Simulation summary

With scalar-relativistic r2SCAN, we obtain for the Se–Te pair (neutral atoms, isolated) (lowest electronic state found, head-on collision, vs. center-of-mass energy) (remark: not checked against measurements) a minimum approach distance at an energy of 1000 eV of 0.673 angstrom and a minimum approach distance at an energy of 3000 eV of 0.4742 angstrom.
With scalar-relativistic LDA, we obtain for the Ar–Sn pair (neutral atoms, isolated) (lowest electronic state found, head-on collision, vs. center-of-mass energy) (remark: not checked against measurements) a minimum approach distance at an energy of 1 eV of 2.218 angstrom, a minimum approach distance at an energy of 3 eV of 1.989 angstrom, a minimum approach distance at an energy of 10 eV of 1.700 angstrom, a minimum approach distance at an energy of 30 eV of 1.421 angstrom, a minimum approach distance at an energy of 100 eV of 1.102 angstrom and a minimum approach distance at an energy of 300 eV of 0.830 angstrom.
With scalar-relativistic LDA, we obtain for the Cl–Ar pair (neutral atoms, isolated) (lowest electronic state found, head-on collision, vs. center-of-mass energy) (remark: not checked against measurements) a minimum approach distance at an energy of 1000 eV of 0.4461 angstrom and a minimum approach distance at an energy of 3000 eV of 0.2858 angstrom.
Calculations on the He–Ba pair (neutral atoms, isolated) (lowest electronic state found, head-on collision, vs. center-of-mass energy) with scalar-relativistic r2SCAN (remark: not checked against measurements) yield a minimum approach distance at an energy of 1000 eV of 0.2951 angstrom and a minimum approach distance at an energy of 3000 eV of 0.1714 angstrom.